First-principles data

We ran r²SCAN on intermetallic V₂WRu (space group Fm3̄m) and found that its interband contribution to ε_2 at 3 eV is 29 and its interband contribution to ε_2 at 5 eV is 15.

When AuTi₄S₈ (gold titanium sulfide) (space group F4̄3m) is calculated with r²SCAN, the interband contribution to ε_2 at 3 eV is 5.8 and the interband contribution to ε_2 at 5 eV is 10.

When intermetallic Ba₂MgAu₃ (space group Fmmm) is calculated with r²SCAN, the interband contribution to ε_2 at 0.5 eV is 24, the interband contribution to ε_2 at 0.75 eV is 19, the interband contribution to ε_2 at 1 eV is 22, the interband contribution to ε_2 at 1.25 eV is 18, the interband contribution to ε_2 at 1.5 eV is 15 and the interband contribution to ε_2 at 2 eV is 11.

When intermetallic Mg₃Ga₂Sn (space group P4/mmm) is calculated with r²SCAN, the interband contribution to ε_2 at 0.5 eV is 53, the interband contribution to ε_2 at 0.75 eV is 58, the interband contribution to ε_2 at 1 eV is 22, the interband contribution to ε_2 at 1.25 eV is 9.3, the interband contribution to ε_2 at 1.5 eV is 4.9 and the interband contribution to ε_2 at 2 eV is 18.

We ran r²SCAN on intermetallic YZn₂Al (space group Cmcm) and found that its interband contribution to ε_2 at 0.5 eV is 67, its interband contribution to ε_2 at 0.75 eV is 48, its interband contribution to ε_2 at 1 eV is 36, its interband contribution to ε_2 at 1.25 eV is 25, its interband contribution to ε_2 at 1.5 eV is 19 and its interband contribution to ε_2 at 2 eV is 9.8.

When Au2In3 (space group P63/mmc) is calculated with r²SCAN, the interband contribution to ε_2 at 3 eV is 7.6 and the interband contribution to ε_2 at 5 eV is 3.3.

When BiPd₂O₄ (bismuth palladium oxide) (space group I4₁/a) is calculated with r²SCAN, the interband contribution to ε_2 at 0.5 eV is 17, the interband contribution to ε_2 at 0.75 eV is 4.6, the interband contribution to ε_2 at 1 eV is 4.5, the interband contribution to ε_2 at 1.25 eV is 5.7, the interband contribution to ε_2 at 1.5 eV is 6.1 and the interband contribution to ε_2 at 2 eV is 5.7.

We ran r²SCAN on intermetallic EuCu (space group Pm3̄m) and found that its interband contribution to ε_2 at 0.5 eV is 17, its interband contribution to ε_2 at 0.75 eV is 32, its interband contribution to ε_2 at 1 eV is 19, its interband contribution to ε_2 at 1.25 eV is 11, its interband contribution to ε_2 at 1.5 eV is 7.8 and its interband contribution to ε_2 at 2 eV is 8.5.

We ran r²SCAN on PdPtZnIn (space group F-43m) and found that its interband contribution to ε_2 at 0.5 eV is 42, its interband contribution to ε_2 at 0.75 eV is 12, its interband contribution to ε_2 at 1 eV is 4.7, its interband contribution to ε_2 at 1.25 eV is 2.6, its interband contribution to ε_2 at 1.5 eV is 2.4 and its interband contribution to ε_2 at 2 eV is 4.3.

When intermetallic Hf₆IrGa₂ (space group P6̄2m) is calculated with r²SCAN, the interband contribution to ε_2 at 3 eV is 16 and the interband contribution to ε_2 at 5 eV is 11.

When Sr3AuAl3Si2 (space group P-62m) is calculated with r²SCAN, the interband contribution to ε_2 at 3 eV is 18 and the interband contribution to ε_2 at 5 eV is 4.7.

When Ba₂PdScO₆ (barium palladium scandium oxide) (space group Fm3̄m) is calculated with r²SCAN, the interband contribution to ε_2 at 0.5 eV is 2.5, the interband contribution to ε_2 at 0.75 eV is 1.9, the interband contribution to ε_2 at 1 eV is 2.6, the interband contribution to ε_2 at 1.25 eV is 1.9, the interband contribution to ε_2 at 1.5 eV is 0.42 and the interband contribution to ε_2 at 2 eV is 1.3.

When CaIr₂B₂ (calcium iridium boride) (space group Fddd) is calculated with r²SCAN, the interband contribution to ε_2 at 0.5 eV is 22, the interband contribution to ε_2 at 0.75 eV is 34, the interband contribution to ε_2 at 1 eV is 21, the interband contribution to ε_2 at 1.25 eV is 15, the interband contribution to ε_2 at 1.5 eV is 18 and the interband contribution to ε_2 at 2 eV is 12.

We ran r²SCAN on DyNiGe (dysprosium nickel germanide) (space group Pnma) and found that its interband contribution to ε_2 at 0.5 eV is 35, its interband contribution to ε_2 at 0.75 eV is 18, its interband contribution to ε_2 at 1 eV is 14, its interband contribution to ε_2 at 1.25 eV is 19, its interband contribution to ε_2 at 1.5 eV is 18 and its interband contribution to ε_2 at 2 eV is 14.

We ran r²SCAN on Mg₂Rh₃Sb (magnesium rhodium antimonide) (space group P3̄m1) and found that its interband contribution to ε_2 at 3 eV is 11 and its interband contribution to ε_2 at 5 eV is 7.5.

When intermetallic Ni₃Sn (space group P6₃/mmc) is calculated with r²SCAN, the interband contribution to ε_2 at 0.5 eV is 74, the interband contribution to ε_2 at 0.75 eV is 43, the interband contribution to ε_2 at 1 eV is 42, the interband contribution to ε_2 at 1.25 eV is 43, the interband contribution to ε_2 at 1.5 eV is 25 and the interband contribution to ε_2 at 2 eV is 17.

When Ca₂Co₂Ir₃B₄ (calcium cobalt iridium boride) (space group Fmmm) is calculated with r²SCAN, the interband contribution to ε_2 at 0.5 eV is 31, the interband contribution to ε_2 at 0.75 eV is 27, the interband contribution to ε_2 at 1 eV is 31, the interband contribution to ε_2 at 1.25 eV is 31, the interband contribution to ε_2 at 1.5 eV is 23 and the interband contribution to ε_2 at 2 eV is 16.

We ran r²SCAN on intermetallic Ti₅Ir₄In (space group P4/mmm) and found that its interband contribution to ε_2 at 0.5 eV is 53, its interband contribution to ε_2 at 0.75 eV is 37, its interband contribution to ε_2 at 1 eV is 26, its interband contribution to ε_2 at 1.25 eV is 20, its interband contribution to ε_2 at 1.5 eV is 26 and its interband contribution to ε_2 at 2 eV is 26.

We ran r²SCAN on Ca2Pd7GaP3 (space group I-4m2) and found that its interband contribution to ε_2 at 3 eV is 9.0 and its interband contribution to ε_2 at 5 eV is 5.7.

When Ba6Sn2NS (space group Fm-3m) is calculated with r²SCAN+rVV10, the interband contribution to ε_2 at 0.5 eV is 8.3, the interband contribution to ε_2 at 0.75 eV is 3.1, the interband contribution to ε_2 at 1 eV is 0.90, the interband contribution to ε_2 at 1.25 eV is 3.0, the interband contribution to ε_2 at 1.5 eV is 5.3 and the interband contribution to ε_2 at 2 eV is 8.0.

When CaRu₂Ga₂B (calcium ruthenium gallium boride) (space group P4/mmm) is calculated with r²SCAN, the interband contribution to ε_2 at 0.5 eV is 14, the interband contribution to ε_2 at 0.75 eV is 23, the interband contribution to ε_2 at 1 eV is 26, the interband contribution to ε_2 at 1.25 eV is 16, the interband contribution to ε_2 at 1.5 eV is 12 and the interband contribution to ε_2 at 2 eV is 13.

We ran r²SCAN+rVV10 on Cs2Hg2SnBr4 (space group I4/mmm) and found that its interband contribution to ε_2 at 0.5 eV is 62, its interband contribution to ε_2 at 0.75 eV is 7.3, its interband contribution to ε_2 at 1 eV is 1.9, its interband contribution to ε_2 at 1.25 eV is 0.71, its interband contribution to ε_2 at 1.5 eV is 0.31 and its interband contribution to ε_2 at 2 eV is 0.24.

We ran r²SCAN on intermetallic La₂Ni₄GaSn₃ (space group P4̄m2) and found that its interband contribution to ε_2 at 3 eV is 9.1 and its interband contribution to ε_2 at 5 eV is 7.8.

We ran r²SCAN on Rh₂NiGe (rhodium nickel germanide) (space group Fmmm) and found that its interband contribution to ε_2 at 3 eV is 16 and its interband contribution to ε_2 at 5 eV is 8.0.

We ran r²SCAN+U on Bi₂Co₂O₇ (bismuth cobalt oxide) (space group Fd3̄m) and found that its interband contribution to ε_2 at 3 eV is 5.0 and its interband contribution to ε_2 at 5 eV is 6.3.

When Sr3Al2SnSi (space group Imm2) is calculated with r²SCAN, the interband contribution to ε_2 at 3 eV is 14 and the interband contribution to ε_2 at 5 eV is 5.0.

When intermetallic Sc₂Cu (space group Pnma) is calculated with r²SCAN, the interband contribution to ε_2 at 3 eV is 12 and the interband contribution to ε_2 at 5 eV is 5.8.

We ran r²SCAN on Hf3Rh4Ag (space group R-3m) and found that its interband contribution to ε_2 at 0.5 eV is 44, its interband contribution to ε_2 at 0.75 eV is 29, its interband contribution to ε_2 at 1 eV is 23, its interband contribution to ε_2 at 1.25 eV is 24, its interband contribution to ε_2 at 1.5 eV is 19 and its interband contribution to ε_2 at 2 eV is 13.

We ran r²SCAN on intermetallic BaSn₂ (space group P3̄m1) and found that its interband contribution to ε_2 at 3 eV is 18 and its interband contribution to ε_2 at 5 eV is 6.3.

We ran r²SCAN on Y₂ScZrN₄ (yttrium scandium zirconium nitride) (space group P2/m) and found that its interband contribution to ε_2 at 3 eV is 3.8 and its interband contribution to ε_2 at 5 eV is 4.2.

We ran r²SCAN on LaNi₅Si₂ (lanthanum nickel silicide) (space group Immm) and found that its interband contribution to ε_2 at 0.5 eV is 79, its interband contribution to ε_2 at 0.75 eV is 54, its interband contribution to ε_2 at 1 eV is 43, its interband contribution to ε_2 at 1.25 eV is 35, its interband contribution to ε_2 at 1.5 eV is 28 and its interband contribution to ε_2 at 2 eV is 17.

We ran r²SCAN on NdPd2Ge (space group Pnma) and found that its interband contribution to ε_2 at 3 eV is 12 and its interband contribution to ε_2 at 5 eV is 7.6.